DFT results

TiRuTe (F-43m), same cell size and shape as ZrRuTe / r²SCAN / average nearest-neighbour interatomic distance 2.725 Å / average of the 4 shortest interatomic distances from the Ti site 2.725 Å
InAl5As4P2 (P3m1) / mTASK / m_h* (harmonic average over directions) 0.407 m0